Calculated properties

O migration along Si⁰–Si²⁺–O at the Si(001)/SiO2 interface (model A, entry 30, Si–Si distance 2.39 Å, Si–O–Si angle 141°) by HSE06 => reaction energy ΔE for the diffusion step 5.31 eV, migration energy 5.82 eV
silicon diffusion step along Si³⁺–O–Si⁴⁺ at a -3.0% strained SiO2/Si(110) interface (model D, crossing no. 7, Si–O–Si bond angle of 127°) by PET-MAD (a learned potential) => reaction energy ΔE for the diffusion step 0.126 eV, migration energy 0.435 eV
O–Si⁴⁺–O migration pathway of carbon around site 8 at the interface between Si(001) and SiO2 (model A, Si–O–Si angles of 134° and 125°) by PET-MAD (a learned potential) => reaction energy ΔE for the diffusion step -0.575 eV, migration energy 1.60 eV
germanium diffusion via Si¹⁺–Si¹⁺–O in model D of the Si(110)/SiO2 interface (entry 20, d(Si–Si) = 2.33 Å, ∠Si–O–Si = 130°) at an applied strain of +3.0% by r²SCAN (CP2K, on a learned potential's structure, spin orbit: False) => reaction energy ΔE for the diffusion step -0.038 eV, migration energy 0.221 eV
N migration along O-Si⁴⁺-O in a-SiO2 (model B, around site 144, Si-O-Si angles 164° and 140°) by PET-MAD (a learned potential) => reaction energy ΔE for the diffusion step 0.0118 eV, migration energy 1.95 eV
B hopping along Si³⁺-Si³⁺-O at a Si(001)/SiO2 interface, model B (entry 1: Si-Si 2.26 Å, Si-O-Si 123°) by PET-MAD (a learned potential) => reaction energy ΔE for the diffusion step -2.20 eV, migration energy 0 eV
sulfur diffusing across site 32 along the 155° Si³⁺-O-Si⁴⁺ bridge at the SiO2/Si(110) interface (model C) by HSE06 => reaction energy ΔE for the diffusion step -0.431 eV, migration energy 0.244 eV
B hopping along CH2(for O)-Si⁴⁺-O at a thick rough Si(001)/SiO2 interface, model C (around 34: Si-O-Si 150° and 149°) by PET-MAD (a learned potential) => reaction energy ΔE for the diffusion step -1.56 eV, migration energy 1.23 eV